r²SCAN+rVV10 gives (cyclopentadienyl)tris(dimethylamido)hafnium adsorbed on a full inhibitor layer of butyl(dimethylamino)dimethylsilane (bound by SiMe2(nBu)(NMe2) → SiC8H20N* + ½ H2; 2.0 per nm²), less one molecule per cell, on clean tungsten (110) surface (1.48 nm² cell) (remark: it binds more strongly between the inhibitors) a shortest distance from the molecule's H to the surface's W of 3.07 Å, a height of the precursor's Hf above the undisturbed layer's top heavy atom of 1.4 Å and a net Bader charge of the adsorbed molecule of -0.03 e.